DFT results

| crystal | symmetry | method | remark | relative energy E_rel (reference: P-4m2 structure) [meV per atom] |
|---|---|---|---|---|
| ordered In0.5Al0.5Sb | R3m | MS1 | - | 4.18 |
| ordered Mg0.5Cd0.5Se | Pmc2_1 | PET-OMAD-S+D3(BJ) (machine-learned potential) | - | -1.05 |
| ordered Mg0.5Cd0.5S | P3m1 | RPA@r²SCAN | - | -3.49 |
| Be1 Te2 Zn1 | Pmn2_1 | HSE | doubtful: it includes the strain energy of another functional's geometry | -6.94 |
| chalcopyrite In0.5Ga0.5P | I-42d | MACE-MPA-0 (machine-learned potential) | - | -8.27 |
| Be1 S2 Zn1 | Pmn2_1 | DFT-LDA | - | -6.79 |
| Be1 Hg1 S2 | I-42d | WC | doubtful: it includes the strain energy of another functional's geometry | -52.06 |
| chalcopyrite Ga0.5Al0.5As | - | GFN1-xTB (tight binding) | - | -1.88 |